## non-crystalline La2Si2O7, one Kr atom, at one cell's lowest site, centred 2.25 Å from the nearest atom of the undisturbed glass, closest contact Kr to O 2.88 Å
PBE0-D3(BJ) on r2SCAN+rVV10 geometries results
remark: not checked against measurements; a learned potential made the glass; bonds of the glass change
gas insertion energy E_ins (w.r.t. the free gas, negative for binding): 0.69 eV